Simulation summary

Crystal  Space group  Case  Method  Remark  Result
NbMoSe3Te  P3m1  -  rSCAN  doubtful: a missing or small moment may come from starting with too little spin, or none  density of states within about 0.2 eV of the Fermi level 0.541 states/eV per atom; largest spin moment on one atom 0.000 μB
ZrRuNiIn  F-43m  -  BEEF-vdW  -  lowest optical phonon at the zone centre (negative if imaginary) 146.1 cm⁻¹
Ca2AuGa3  Cm  -  HSEsol+SOC  -  calculated band gap 0.00 eV
VMoP$_2$  No. 44  -  optB88-vdW  -  volume 14.1 Å³ per atom
Ca2MgVO4  Cmmm  -  r2SCAN  not the ground state  magnetic moment 0.38 μB per atom
RuGaGe  No. 216  -  PBEsol  -  bulk modulus 141 GPa
Cu$_2$CdGeS$_2$Se$_2$  No. 42  -  PET-MAD-S 1.6 (machine-learned potential)  -  volume 21.4 Å³ per atom
Pb$_2$MgSnTe$_4$  No. 160  -  PBEsol  -  calculated smallest direct gap 0.471 eV
AuAgSe$_4$  No. 13  -  HSE06  -  electron effective mass 0.23 electron masses
In2GaP2As  I-4m2  +3% biaxial strain in the (001) plane  r²SCAN50  -  calculated smallest direct gap 3.011 eV
TaNb$_2$P$_3$  No. 44  -  rev-vdW-DF2  doubtful: it includes the strain energy of another functional's geometry  formation energy -1.02 eV per atom
InGa4P2Bi3  R3m  -  HSE12  -  density of states within about 0.2 eV of the Fermi level 0.030 states/eV per atom